First-principles data

N_O–Hᵢ in InGaZnO₄ (P2/m) (Ga and Zn ordered in rows, charge 0, on the O site with 2 Ga at 1.90 Å and 2 Zn at 1.99 to 2.34 Å, atom: O with 1 Ga at 1.99 Å and 3 In at 2.19 to 2.28 Å, 2.2 Å from the defect) was studied in r2SCAN ΔSCF (remark: such values missed their lab check), where its O 1s binding energy shift with respect to the corresponding site in the pristine bulk equals -0.21 eV, its ΔE_B(O 1s) relative to the perfect-crystal O site average equals -0.31 eV, its initial-state contribution to the O 1s core-level shift relative to the same site in the perfect crystal equals -0.14 eV and its core-hole screening component of the oxygen 1s XPS chemical shift vs. the same crystallographic site in the defect-free crystal equals -0.07 eV.